Calculated properties

According to PBEsol, CaLa3Pd2Zn4 (C2) has a mean distance from Ca to its 15 nearest neighbours of 3.377 Å and a mean distance from La to its 15 nearest neighbours of 3.382 Å.